MACE-MPA-0 (machine-learned potential) gives the (100) surface of TaAsTe in Immm (5.4 Å film) a surface energy σ of 0.90 J/m².

BEEF-vdW predicts that the (1 0 0) surface of HfAu5 in C2/m (13.2 Å slab) (remark: doubtful: it includes the strain energy of another functional's geometry) has a surface energy σ of 0.93 J/m².

r2SCAN gives the (010) surface of ZnGePAs in Cc (15.7 Å film) a surface energy σ of 0.79 J/m².

LDA predicts that the (110) surface of Cu2SiO3 in Cmc21 (14.0 Å film) (remark: doubtful: it includes the strain energy of another functional's geometry) has a surface energy σ of 0.71 J/m².

r²SCAN+SOC predicts that the (0 0 1) surface of Ti5TaRu6 in Immm (13.0 Å slab) (remark: doubtful: it includes the strain energy of another functional's geometry) has a surface energy σ of 2.68 J/m².

MACE-MPA-0 (machine-learned potential) gives the (0 0 1) surface of Nb2Mo in I4/mmm (14.6 Å slab) a surface energy σ of 2.08 J/m².

r2SCAN gives the (110) surface of Au2GaSb in I-42d (9.6 Å film) (remark: doubtful: it includes the strain energy of another functional's geometry) a surface energy σ of 0.45 J/m².

vdW-DF-cx predicts that the (110) surface of Sr2PtH6 in Cmce (5.1 Å film) (remark: doubtful: it includes the strain energy of another functional's geometry) has a surface energy σ of 0.80 J/m².

PBEsol gives the (0 0 1) surface of ordered Mg0.2Cd0.8O in I4/m (6.9 Å slab) a surface energy σ of 0.70 J/m².

r2SCAN gives the (0 1 0) surface of SrLaAuSTe2 in Cmcm (7.2 Å slab) a surface energy σ of 0.50 J/m².

PBEsol gives the (11-20) surface of FeCN2 in P63/mmc (7.6 Å slab) (remark: not the ground state) a surface energy σ of 0.52 J/m².

r²SCAN+SOC predicts that the (1 1 0) surface of Y4ScS4 in I4/m (11.9 Å slab) has a surface energy σ of 1.08 J/m².

mBEEF predicts that the (10-10) surface of YPd2Sn in P63/mmc (3.9 Å slab) (remark: doubtful: it includes the strain energy of another functional's geometry) has a surface energy σ of 1.50 J/m².

SCAN+rVV10 gives the (11-20) surface of NiAs-type BaO in P63/mmc (11.2 Å slab) (remark: doubtful: it includes the strain energy of another functional's geometry) a surface energy σ of 0.80 J/m².

r2SCAN predicts that the (0 0 1) surface of Mg6Sn5Bi in Immm (21.7 Å slab) has a surface energy σ of 0.51 J/m².

PBEsol predicts that the (1 0 0) surface of Hf2CoSn in P21/m (10.9 Å slab) has a surface energy σ of 1.43 J/m².